formula  space group  functional  modulus of rigidity [GPa]  Young's modulus [GPa]  Poisson coefficient  volumetric mass density [g/cc]  bulk modulus [GPa]  Ranganathan–Ostoja-Starzewski anisotropy index
Ag5BiSe4  No. 71  r2SCAN meta-GGA  12.7  35.4  0.40  7.31  58.3  1.5
Y5GaSe5  No. 12  r2SCAN+rVV10  40.8  100  0.23  5.23  61.7  0.76